Simulation summary

When a Zr dopant on a Mg site (Zr_Mg) in MgO (q = +1, 1 unpaired spin, defect density 1e20 cm⁻³, without phonon-carrier scattering) is calculated with r2SCAN + T-matrix and Boltzmann transport (remark: this method missed its lab check on dopants that give free carriers; the defect's scattering is probably a little low; leaves out scattering by the defect's spin or reorientation), the lattice thermal conductivity at 300 K with defect scattering from force-constant changes only is 44.0 W/m-K.

We ran PBEsol (partly with r2SCAN force constants) + T-matrix and Boltzmann transport on Mn on Zn's site in wurtzite ZnO (P63mc) (charge +1, 4 unpaired electrons, no free-carrier scattering, 1e20 defects/cm³, averaged over directions) (remark: the same calculation in r2SCAN missed its lab check on dopants that give free carriers; the defect's scattering is probably a little low; leaves out scattering by the defect's spin or reorientation; from a small supercell, whose images affect the defect strongly; sensitive to a small gap between the defect's levels) and found that its κL (300 K, boundary MFP 20 nm) is 9.15 W/m-K, its κL (300 K, boundary MFP 100 nm) is 16.6 W/m-K and its κL (300 K, boundary MFP 1000 nm) is 25.8 W/m-K.

When Sr at a substitutional site (Sr_Si) in Si (q = +1, spin 1/2, with off-center relaxation of Sr, phonon-electron scattering omitted) is calculated with HSE06 (partly with r2SCAN force constants) + T-matrix and Boltzmann transport (remark: the same calculation in r2SCAN missed its lab check on dopants that give free carriers; leaves out scattering by the defect's spin or reorientation; rough, as its spin state depends on the k-points; rough, as an atom is too loosely held to be harmonic), the phonon thermal conductivity at 300 K and a defect density of 1 × 10¹⁷ cm⁻³ is 172 W/m-K, the lattice thermal conductivity at 300 K for a defect concentration of 1 × 10¹⁸ cm⁻³ is 160 W/m-K, the phononic thermal conductivity at 300 K with 1 × 10¹⁹ defects per cubic centimetre is 115 W/m-K and the kph (300 K, defect conc. 1e20 cm⁻³) is 46.7 W/m-K.

We ran PBEsol (partly with r2SCAN force constants) + T-matrix and Boltzmann transport on a Mg interstitial defect (Mg_i) in α-Ga2O3 (charge state +2, free-carrier scattering neglected, defect concentration 1 × 10²⁰ cm⁻³) (remark: the same calculation in r2SCAN missed its lab check on dopants that give free carriers; the defect's scattering is probably a little low) and found that its κ_lat perpendicular to c at 300 K is 12.2 W/m-K and its phonon thermal conductivity parallel to the c-axis at T = 300 K is 12.8 W/m-K.